Ge2HfO8Sn (space group Imm2), neutral Hf_Ge (site 1 of 2), relative to the pure elements, supercell of 36 atoms by SevenNet-0 (machine-learned potential) → defect formation energy -5.9 eV
AgAl2LiS4 (space group I-4), neutral V_Al (site 2 of 2), relative to the pure elements, supercell of 32 atoms by SOGGA (remark: doubtful: it includes the strain energy of another functional's geometry) → defect formation energy 6.2 eV
CaTl2Br4 (space group P-1), neutral Br vacancy (2-fold site), 35-atom cell, from the pure elements by HSE06 (remark: doubtful: it includes the strain energy of another functional's geometry) → defect formation energy 3.6 eV
In2GaPSb2 (space group I-4m2), neutral Ga vacancy, 30-atom cell, from the pure elements by WC (remark: doubtful: it includes the strain energy of another functional's geometry) → defect formation energy 2.1 eV
Al5As6In2Sb (space group Cm), neutral Al_As (site 1 of 6), relative to the pure elements, supercell of 42 atoms by PBEsol (remark: doubtful) → defect formation energy 3.3 eV
MgRuAs (space group Pnma), neutral N interstitial, 24-atom cell, from the pure elements by r2SCAN → defect formation energy 1.2 eV
ordered CdS0.75Se0.125Te0.125 (space group R3m), neutral V_Cd (site 5 of 8), relative to the pure elements, supercell of 48 atoms by PET-MAD-S 1.6 (machine-learned potential) → defect formation energy 4.1 eV
La2Ni4P3 (space group I-4m2), neutral La_i, relative to the pure elements, supercell of 36 atoms by r2SCAN+SOC (remark: doubtful: it includes the strain energy of another functional's geometry) → defect formation energy 2.1 eV
Al5AsN4 (space group Cm), neutral V_Al (next to 4 N), relative to the pure elements, supercell of 30 atoms by r2SCAN → defect formation energy 5.9 eV
AlC2HfNb2 (space group P63/mmc), neutral V_Hf, relative to the pure elements, supercell of 48 atoms by N12 (remark: doubtful: it includes the strain energy of another functional's geometry) → defect formation energy 7.0 eV
Ge7S2Se3Te2 (space group Cm), neutral S-on-Te antisite (site 2 of 2), 42-atom cell, from the pure elements by PBEsol → defect formation energy -0.3 eV
La6PtS2Se3 (space group P-1), neutral V_Se (site 2 of 2), relative to the pure elements, supercell of 36 atoms by SevenNet-0 (machine-learned potential) → defect formation energy 4.6 eV
ordered Cd0.5Zn0.5Se0.875Te0.125 (space group P3m1), neutral V_Se (site 5 of 7), relative to the pure elements, supercell of 48 atoms by r2SCAN → defect formation energy 3.5 eV
FeLiO6Pb2 (space group R3), neutral V_O (next to 1 Fe and 1 Li), relative to the pure elements, supercell of 40 atoms by HSE06 (remark: doubtful: it includes the strain energy of another functional's geometry) → defect formation energy 0.4 eV
InAl5N5As (space group P3m1), neutral Al vacancy (site 4 of 5), 36-atom cell, from the pure elements by PET-OMat-S (machine-learned potential) → defect formation energy 3.8 eV
ordered W0.5Mo1.5N (space group P-4m2), neutral V_Mo (site 2 of 3), relative to the pure elements, supercell of 24 atoms by mBEEF (remark: doubtful: it includes the strain energy of another functional's geometry) → defect formation energy 1.2 eV
C4HgN4Rb2 (space group I41/amd), neutral O_i, relative to the pure elements, supercell of 44 atoms by HSE06 → defect formation energy 2.8 eV
Mg3N8Si3Y2 (space group Pm), neutral V_Si (site 2 of 2), relative to the pure elements, supercell of 32 atoms by r2SCAN → defect formation energy 10.9 eV
ordered TiRhNiGa0.5Al0.5 (space group P-4m2), neutral Al_Ga, relative to the pure elements, supercell of 32 atoms by HSE06 (remark: doubtful: it includes the strain energy of another functional's geometry) → defect formation energy -0.4 eV
Tl2InBiBr6 (space group R3), neutral O interstitial, 30-atom cell, from the pure elements by BEEF-vdW (remark: doubtful: it includes the strain energy of another functional's geometry) → defect formation energy -1.3 eV
CaSb (space group P63/mmc), neutral Sb vacancy, 32-atom cell, Sb-rich by r2SCAN (remark: doubtful) → defect formation energy 0.7 eV
La2PdNi3Ga4 (space group P-4m2), neutral Ni-on-La antisite, 30-atom cell, from the pure elements by MACE-MPA-0 (machine-learned potential) → defect formation energy 3.6 eV
Ni2SbSn (space group P-6m2), neutral V_Sb, relative to the pure elements, supercell of 32 atoms by PET-OMat-S (machine-learned potential) → defect formation energy 2.4 eV
Pd7Ni (space group Fm-3m), neutral H interstitial, 32-atom cell, Ni-rich by r2SCAN → defect formation energy 0.0 eV
ordered Hf2.5Zr0.5C2N (space group P3m1), neutral V_C (site 3 of 4), relative to the pure elements, supercell of 48 atoms by optB88-vdW (remark: doubtful: it includes the strain energy of another functional's geometry) → defect formation energy 2.0 eV
CdS2SeZn2 (space group R3m), neutral V_Zn (next to 3 S and 1 Se), relative to the pure elements, supercell of 24 atoms by r2SCAN+D4 → defect formation energy 3.9 eV
CsRbAuP (space group Ama2), neutral Cs-on-Rb antisite, 32-atom cell, from the pure elements by PET-OMat-S+D3(BJ) (machine-learned potential) → defect formation energy 0.0 eV
AlS3Y4 (space group Cmmm), neutral V_Y (next to 2 Al and 4 S), relative to the pure elements, supercell of 32 atoms by r2SCAN → defect formation energy 2.3 eV
AgAl7Ca2 (space group P4mm), neutral Al_Ag, relative to the pure elements, supercell of 40 atoms by r2SCAN+SOC (remark: doubtful: it includes the strain energy of another functional's geometry) → defect formation energy 0.5 eV
Fr4P2Zn (space group R-3m), neutral P_Zn, relative to the pure elements, supercell of 28 atoms by PBEsol → defect formation energy 1.4 eV
ordered Cd0.125Hg0.375Zn0.5Te (space group Pmm2), neutral V_Zn (site 1 of 3), relative to the pure elements, supercell of 32 atoms by r2SCAN+SOC (remark: doubtful: it includes the strain energy of another functional's geometry) → defect formation energy 2.1 eV
spinel Al5LiO8, neutral V_O (next to 3 Al and 1 Li), relative to the pure elements, supercell of 56 atoms by HSE06 (remark: doubtful: it includes the strain energy of another functional's geometry) → defect formation energy 7.0 eV